Simulation summary

Calculations on an O atom (bonded to 3 Mo of the surface) of reacted SOCl2 (split into S (on Mo), O (on Mo) and 2 × Cl (on Mo)) on clean Mo(110) surface (surface coverage 0.89 nm⁻²) with RPBE ΔSCF on r2SCAN+rVV10 geometries (remark: not checked against measurements; other products may be lower) yield an O 1s CLS vs. S-bonded O in gas-phase SOCl2 (WF of the adsorbate-free surface added) of -4.29 eV. With r2SCAN on HSE06 geometries, we obtain for an interstitial O atom adjacent to an interstitial H atom in 4H-SiC (4H polytype, charge 0, spin 1/2, about C1 symmetry, nucleus: O with 1 C at 1.41 Å and 2 Si at 1.73 to 1.87 Å, part of the defect, 1.87 Å from the atom with the most spin) (remark: this charge is never the stable one) a CQ(¹⁷O) of 9.53 MHz and a spin-up minus spin-down electron count in the atom's Voronoi cell of 0.011 electrons. With harmonic transition-state theory on r2SCAN+rVV10//rev-vdW-DF2, we obtain for SiClCH3* → CH3* + SiCl* on Si-terminated IrSi(011) (b < a < c) (remark: the same calculation in rev-vdW-DF2 missed its lab check on barriers) a log10 of the forward rate constant in s⁻¹ at 200 °C of 3.0, a log10 of the forward rate constant in s⁻¹ at 300 °C of 4.7, a log10 of the forward rate constant in s⁻¹ at 400 °C of 5.9 and a log10 of the reverse rate constant in s⁻¹ at 300 °C, per site at unit coverages of 5.3. Calculations on the reaction Ru(EtCp)2 → C14H17Ru* + H* (by C-H scission; Ru(EtCp)2 = bis(ethylcyclopentadienyl)ruthenium) at a full inhibitor layer of benzenethiol (bound by PhSH → C6H5* + S* + ½ H2; 1.9 per nm²), less one molecule per cell, on clean Ru(0001) surface (simulation cell cross-section 1.57 nm²) with r2SCAN+rVV10 (remark: an unconfirmed saddle; the inhibitors move aside, over an unknown barrier) yield a dTS(C–H), reacting atoms of 1.44 angstrom, a dTS(H–Ru), reacting atoms of 1.70 angstrom and a dTS(C–Ru), reacting atoms of 2.11 angstrom. With ωB97X-D3(BJ), we obtain for gaseous Ru(EtCp)Me(CO)2⁺ (doublet, cation of: dicarbonyl(ethylcyclopentadienyl)(methyl)ruthenium) a Hirshfeld partial charge on ruthenium of 0.43 e, a Hirshfeld charge on the EtCp ligand of 0.38 e, a charge on the methyl ligand from Hirshfeld population analysis of -0.04 e, a q_Hirshfeld per CO ligand of 0.11 e, a Hirshfeld spin density on Ru of 0.63 and a Hirshfeld spin population on the ethylcyclopentadienyl ligand of 0.18. Calculations on BCl2 adsorbed on the W (110) facet with rev-vdW-DF2 (remark: this method missed its lab check; some starts fell apart, so it may be short-lived) yield a ΔE_form with HCl, BH3 and H2 gases as the energy reference of -3.43 eV. With RPBE//rev-vdW-DF2, we obtain for splitting of chemisorbed CH3C(CH)NH2 into adsorbed CH3C(CH)NH and a hydrogen adatom on Si-terminated CoSi2(111) a forward activation barrier from the adsorbed reactant of 0.85 eV. Calculations on the perovskite phase of BaSnO3 ((111)-oriented film under -2% biaxial strain, space group C2/c) with DFT-PBEsol (remark: not checked against measurements; its symmetry isn't settled) yield an energy of the strained cell relative to the stress-free cell of 53.8 meV per formula unit and an average in-plane stress σ_avg (> 0 for tension) of -6.4 GPa. With r2SCAN+rVV10, we obtain for the etch step (*O)2Si(OH)2 + SF4(g) → (*O)2SiF(OH) + SF3(OH)(g) (SF4 replacing OH) on hydroxylated low-quartz SiO2(0001) with 9.7 geminal Si-OH per nm² (1.44 nm^2 surface supercell) a ΔZPE of activation from the adsorbed state of 0.02 eV, a ZPE(TS) − ZPE(separated reactants) of 0.03 eV, a ΔZPE of adsorption before reaction of 0.01 eV and a difference in zero-point vibrational energy between the separated products and the separated reactants of 0.01 eV. Calculations on an interstitial N atom in monoclinic Ga2O3 (M_tot = 0 μ_B at q = +3, M_tot = 1 μ_B at q = +2, metastable state at q = +3) with DFT-r2SCAN (remark: the same atoms are lower as another defect; such energies were too low in their lab check) yield a vertical PL energy, conduction band electron captured by the defect at q = +3 of 1.14 eV. Calculations on an isolated pair of neutral Ar and Sr atoms (lowest electronic state found, classical scattering by the repulsive part of the potential, by centre-of-mass energy) with scalar-relativistic PBE0 (remark: not checked against measurements) yield a σm at 100 eV of 4.51 Å², a σm at 300 eV of 2.55 Å², a σm at 1000 eV of 1.21 Å² and a σm at 3000 eV of 0.578 Å². With r2SCAN+rVV10, we obtain for vacancy-compensated La-doped Pca2₁ ZrO2, La on 6.25% of cation sites and vacancies on 1.56% of O sites ((001) film, -1% biaxial strain, Zr30La2O63 SQS cell, single domain, axis 1 = long axis, axis 3 ∥ P (fluorite reference)) (remark: not checked against measurements) a C44 of 83 GPa, a C55 of 82 GPa and a C66 of 116 GPa. Calculations on boron-doped wurtzite Ga0.75Sc0.25N (8.33% of cation sites) (relaxed lattice parameters and positions (zero stress), one Ga32Sc12B4N48 SQS, no configurational averaging) with DFT-r2SCAN (remark: not checked against measurements) yield an a of 3.255 angstrom and a lattice constant c of 5.141 angstrom. With CCSD(T)//ωB97X-D3(BJ), we obtain for the electron-impact fragmentation of GeH(OH)3 gas into the positive ion GeH(OH)2⁺ and the negative ion OH⁻ (remark: not checked against measurements) a thermochemical threshold at 0 K of 10.25 eV. Calculations on a free-standing (100) nanofilm (thickness 2.93 nm) of PtAl (P2_13) (slab of 24 atomic layers ending in Al/Pt on each side, both truncated 0.92 Å above the next Al/Pt plane, 300 K, current flow along the in-plane <100> axis of higher conductance) with PBEsol + non-self-consistent spin-orbit coupling on rescaled r2SCAN geometries (remark: not checked against measurements) yield a ballistic Landauer conductance per unit width at μ − EF = -0.2 eV of 9.75 G₀/nm, a ballistic Landauer conductance per unit width at μ − EF = -0.1 eV of 7.42 G₀/nm, a ballistic Landauer conductance per unit width at μ − EF = +0.1 eV of 6.57 G₀/nm and a ballistic Landauer conductance per unit width at μ − EF = +0.2 eV of 7.59 G₀/nm. With r2SCAN+rVV10, we obtain for the etch step (*Si)(*SiH)SiF2 → the surface without it + SiF2(g) (SiF2 leaving; once the site has reacted with 1 HF) on H-Si(110) surface with each top Si atom singly terminated (supercell cross-section 1.25 nm²) (remark: this method missed its lab check on barriers) a reaction barrier of 2.17 eV and an energy barrier for the back reaction from the adsorbed product complex of 0.48 eV.